First-principles data

formula; symmetry; case; experimental value; theory; result
LiZrSe2; P63/mmc; (0001) surface; -; r2SCAN meta-GGA; γ_surf 0.54 J/m2
AgPb2Zn2V3O12; I41/acd; -; -; r2SCAN+U; "modulus of rigidity 39 GPa; Young's modulus E 105 GPa"
ZnBe3Te4; I-42m; carriers: holes; -; a thermal average over PBEsol's bands (fitted to HSE06's, with spin-orbit coupling); HSE06 hole conductivity mass m*_cond 0.451 m_0
CuAlGe2As4; I-4; -; -; HSE06 hybrid DFT; "calculated minimum direct energy gap 0.95 eV; D_calc 5.00 g/cc; energy above the lowest-energy combination of other phases -2 meV atom⁻¹"
MgZnGe2As4; I-4; -; -; r2SCAN+rVV10; average volume per atom 23.4 Å³/atom
Mg2B2N; R-3m; -; -; r2SCAN meta-GGA; "modulus of rigidity 84 GPa; Young's modulus E 205 GPa"
AuAsTe; C2/c; temperature: 300; -; Boltzmann equation in r2SCAN+rVV10; "average κL at 300 K (BTE, r2SCAN) 3.71 W m-1 K-1; lowest principal lattice thermal conductivity at 300 K from the phonon Boltzmann equation with r2SCAN force constants 1.88 W m-1 K-1; κph anisotropy ratio (max/min, 300 K, r2SCAN-BTE) 2.65; average phonon linewidth-to-frequency ratio at 300 K from the Boltzmann transport equation with r2SCAN 0.84 %; ratio of coherence conductivity κc to total lattice thermal conductivity κL at 300 K (BTE with the r2SCAN functional) 1.50 %"
Cd2SbI; I-42d; temperature: 300; -; Boltzmann equation in r2SCAN+rVV10; average phonon linewidth-to-frequency ratio at 300 K from the Boltzmann transport equation with r2SCAN 8.00 %
Ca2Pd6B; Fm-3m; -; -; r2SCAN meta-GGA; resistivity ρ at 300 K 7.9 μΩ·cm
Re4Os4Ge3Si10; C2/c; -; -; r2SCAN meta-GGA; average volume per atom 14.2 Å³/atom
bismuth pyrotitanate; P4_12_12; -; "Bi2Ti2O7 (Fd-3m): band gap 3.0 eV; Bi2Ti2O7 (pyrochlore, Fd-3m): band gap 2.8 eV (approximate)"; r2SCANh; "calculated minimum direct energy gap 3.72 eV; calculated SOC-corrected band gap 3.36 eV; D_calc 7.40 g/cc; energy above the lowest-energy combination of other phases 36 meV atom⁻¹"
Ba2La2TiNb2O12; R-3; -; -; r2SCAN meta-GGA; "D_calc 6.25 g/cc; energy above the lowest-energy combination of other phases 7 meV atom⁻¹; E_coh 6.73 eV/atom"